Simulation summary

| Compound | System | Method | Remark | Thermochemical threshold energy at 0 K [eV] |
|---|---|---|---|---|
| the gas-phase ion-pair formation e⁻ + NEtMe → NEt⁺ (rearranged) + CH3⁻ + e⁻ | parent molecule: ethylmethylaminyl radical | CCSD(T)//ωB97X-D3(BJ) | not checked against measurements | 9.98 |